cubic Y2O3 in Ia-3, Hf on Y's site next to interstitial O, charge +1, on the Y site with 6 O at 2.25 to 2.33 Å, atom: Y with 7 O at 2.24 to 2.51 Å, 2.5 Å from the defect by PBEsol ΔSCF on r2SCAN geometries (remark: such values missed their lab check, which had only other elements) -> Y 3d core-level shift relative to the same site in the perfect crystal 0.55 eV, Y 3d binding energy minus its site-averaged value in the defect-free lattice 0.53 eV
ordered Hf0.5Zr0.5O2 in Pc, No. 7, complex formed by an Y-on-Zr substitution and a La-on-Zr substitution, polar orthorhombic phase, Hf and Zr in alternate (001) planes, charge 0, atom: Y with 8 O at 2.11 to 3.06 Å, part of the defect by PBEsol ΔSCF on r2SCAN geometries (remark: such values missed their lab check, which had only other elements) -> Y 3d XPS chemical shift vs. Y on the Hf site (q = -1) 0.24 eV
tetragonal tin(II) oxide, complex formed by an Y-on-Sn substitution and an Y-on-Sn substitution, charge 0, atom: Y with 5 O at 2.17 to 2.28 Å, part of the defect by HSE06 ΔSCF on r2SCAN geometries (remark: such values missed their lab check, which had only other elements) -> Y 3d XPS chemical shift vs. Y on the Sn site (q = +1) -0.61 eV
hexagonal lanthanum sesquioxide, complex formed by the O vacancy and an Y-on-La substitution, charge -2, on the O site with 6 La at 2.73 Å, atom: Y with 5 O at 2.22 to 2.53 Å, part of the defect by HSE06 ΔSCF on r2SCAN geometries (remark: such values missed their lab check, which had only other elements; less sure, as charge may have moved towards the hole) -> Y 3d XPS chemical shift vs. Y on the La site (q = 0) -1.67 eV